vdW-DF3-opt2 gives monoclinic ZnHg2CdTe3S in Pm, No. 6 (remark: doubtful: it includes the strain energy of another functional's geometry) a mixing enthalpy with respect to Amm2 CdHg2ZnTe4 and Amm2 CdHg2ZnS4 of 28.51 meV atom⁻¹.